Crystal; Space group; Case; Theory; Remark; Result; observed
tetragonal AlIn2GaAs4; P-42m; -; PBEsol+D3(BJ); -; E_form -0.21 eV per atom; -
hcp Co; P63/mmc; (0001) surface, 11.9 Å film; DFT (LDA); -; electron work function 4.35 eV; work function 5.2 eV (single crystal, (0001) face, angle-resolved photoemission)
cubic Cd4S3O; P-43m; -; optB88-vdW; doubtful: it includes the strain energy of another functional's geometry; mixing enthalpy with respect to F-43m CdO and F-43m CdS 37.94 meV atom⁻¹; -
SnGeO4; Cmmm; (010) surface, 6.6 Å film; SCAN; -; VBM depth below vacuum 8.08 eV; -
trigonal NbWS2Se2; P3m1; neutral selenium vacancy (next to 3 W), 24-atom supercell; vdW-DF-cx; -; near-Fermi-level density of states (DOS, window half-width ≈ 0.4 eV) 0.451 states/eV per atom; -
Mo2SeS3; -; 2D form; DFT (PBE); -; calculated band gap 1.59 eV; -
orthorhombic HfZrN2(001); Pmmn; 11.0 Å thick film; DFT (PBE); -; surface energy per unit area 2.00 J/m2; -
hexagonal W3Ti2SiC6; P-62m; -; DFT (r2SCAN); -; V/N 11.7 Å³/atom; -
orthorhombic Sr4MgZnN4; Cmmm; -; PET-MAD-S 1.6+D3(BJ) (machine-learned potential); -; V/N 19.3 Å³/atom; -
O3-KCrS2; -; -; DFT (PBEsol); -; "unit-cell parameter a 3.608 Å; unit-cell parameter c 20.85 Å; crystal density 3.290 g/cm3; average distance from each atom to its closest neighbor 2.579 Å; shortest interatomic distance 2.416 Å"; a = 3.602, c = 21.15 Å (F5_1)
Bi2ScSbSe2Te4; -; 2D form; DFT (PBE); doubtful; VBM depth below vacuum 5.44 eV; -
tetragonal ZrAgGe; I4/mmm; -; DFT (PBEsol); -; V/N 17.9 Å³/atom; -